First-principles data

DFT-HSE06 gives the C(i) defect in monoclinic zirconia (#14) (spin-polarized, total moment 0 μB at charge state +4 and 1 μB at charge state +3, not the lowest-energy structure but a metastable one at charge state +3) (remark: one charge is never the lowest (negative U)) a charge-state transition level (4+/3+) referenced to the VBM of 3.19 eV and a charge-state transition level (4+/3+) under the CBM of 2.10 eV.
r²SCAN+rVV10 gives a T-phase (P4mm) PbZr0.5Ti0.5O3 (001) layer between two grounded Ni (001) contacts (17 cation planes thick, ending in PbO, ordered alloy, fcc Ni strained to fit the film, single domain, planes counted from the interface that the polarization points away from) (remark: not checked against measurements; an interface reacted) a layer-projected DOS at the Fermi energy, cation layer 13 of 9.4e-05 per eV per cation, a layer-projected DOS at the Fermi energy, cation layer 14 of 0.00063 per eV per cation, a layer-projected DOS at the Fermi energy, cation layer 15 of 0.0038 per eV per cation, a layer-projected DOS at the Fermi energy, cation layer 16 of 0.017 per eV per cation and a layer-projected DOS at the Fermi energy, cation layer 17 of 0.14 per eV per cation.
r²SCAN on HSE06 geometries gives W on Hf's site in HfO2 (Pca21) (charge -2, spin 1, about C1 symmetry, nucleus: Hf with 7 O at 2.06 to 2.21 Å, 3.45 Å from the atom with the most spin) (remark: this charge is never the stable one; the electron may be partly the host's own) an integrated spin magnetization in the atom's Voronoi volume of 0.004 electrons.
DFT-r2SCAN predicts that an extra Ge atom in amorphous Ta3N5 (charge +4, mean over cells' lowest sites) (remark: a learned potential made the glass) has a Bader charge on the Ge atom of 2.14 e and a total spin moment of the cell of 0.0 μB.
DFT-r2SCAN predicts that an O atom (bonded to 3 In and 1 Ga; 2.72 Å from the defect) at interstitial H (charge -1; as a hydroxyl; nearest metals Ga at 2.3 Å, Ga at 2.5 Å, In at 2.6 Å, In at 3.1 Å and In at 3.2 Å) in amorphous In-Ga-Zn oxide (In:Ga:Zn = 3:2:1) (remark: such values missed their lab check; a learned potential made the glass; metals trap two of the electrons, and in HSE06 such forms are almost never as stable as charge +1; includes a lasting rearrangement of the glass) has a C_Q(¹⁷O) of 2.56 MHz and an asymmetry ηQ of the quadrupole coupling tensor of 0.15.
PBEsol ΔSCF on r²SCAN+rVV10 geometries gives a Si atom (in C6H18SbSi2Sn; bonded to 3 C and Sb; one of 2 alike) of the adsorbed product of the step O-SnCl* + Sb(SiMe3)3 → O-Sn(Sb(SiMe3)2)* + SiMe3Cl (earlier: SnCl2 binds at O-H and loses Cl as HCl) on α-cristobalite SiO2 (101) with silanol number αOH = 4.9 nm⁻² (single silanols) (θ = 0.61 nm⁻²) (remark: its lab check passed, but had no case like this; the product may have lower forms; less sure, as electrons probably drifted into a level that the hole pulls down) a Si 2p3/2 core-level binding energy (CLBE, from the surface's pre-adsorption vacuum level, aligned to one measured peak) of 105.24 eV and a binding energy offset of the silicon 2p3/2 photoemission peak from the substrate's own peak of -3.16 eV.
DFT-r2SCAN gives an O atom (bonded to 1 In, 1 Ga and 1 Zn; 2.53 Å from the defect) at an O vacancy holding one H (charge -1; as H on metal; the missing O was bonded to 1 In, 1 Ga and 1 Zn; nearest metals Ga at 1.7 Å, Zn at 1.7 Å, In at 2.4 Å, Ga at 2.6 Å and In at 2.9 Å) in InGaZnO4 (amorphous) (remark: not checked against measurements; a learned potential made the glass; it may ionize in a larger cell; metals trap two of the electrons, and in HSE06 such forms are almost never as stable as charge +1; without the cell's charged background, about 0.2 eV higher per unit of positive charge; with the core hole its sign may differ) an O 1s XPS binding energy shift (initial-state approximation) referenced to the mean of all O sites in the defect-free film of 0.08 eV and an initial-state chemical shift of the O 1s XPS binding energy from the same atom's defect-free value of -0.21 eV.
RPBE//r²SCAN+rVV10 predicts that the reaction HCl(g) → HCl(surface, split or whole) on Ge(111) bearing one H per top Ge atom, following adsorption of 0.8 HCl per nm² (surface area of 1.25 nm² per cell) (remark: r2SCAN+rVV10 missed its lab check on metals; a rebuilt layer, which a real surface needn't reach) has a mean reaction energy between zero coverage and this coverage of 0.27 eV.
RPBE gives a single Mn atom adsorbed at an A-type, square-microfaceted step of Cu(111) (remark: the same calculation in r2SCAN+rVV10 missed its lab check on metal adatoms) an adsorption energy of the adatom attached to the step from the lower terrace, free-atom reference (negative = bound) of -2.607 eV.
r²SCAN+rVV10//rev-vdW-DF2 predicts that HCHO* → CH2* + O* on Ru(0001) with 1.3 1,5-cyclooctadiene molecules per nm² preadsorbed (1.59 nm² cell, cod: 1,5-cyclooctadiene) (remark: the same calculation in rev-vdW-DF2 missed its lab check on clean surfaces' barriers; any barrier to entering the layer is left out) has a transition-state energy referenced to the vapour-phase reactant of -0.70 eV.
LC-ωPBE-D3(BJ)/SMD//B3LYP-D4 with no outer waters predicts that the formation of [Ge(C2H5NO2)(OH)(H2O)]⁺ from [Ge(H2O)4]²⁺ and C2H4NO2⁻ with release of 2 H2O in aqueous solution (ligand, in any protonation state: glycinate) (remark: the same calculation in ωB97M-V/SMD missed its lab check; the method's mean absolute error on like measurements is 10.4 log units) has a log K for binding at 25 °C of 28.3.
DFT-r2SCAN predicts that the Cl(Te) defect in zinc telluride (total magnetization (μB): 1 for q = 0, 0 for q = -1) (remark: one charge is never the lowest (negative U); one vibration describes it poorly; such barriers missed their lab check, and real ones can be far lower) has an electron capture barrier Eb (classical, CCD, initial charge state q = 0) of 0.22 eV.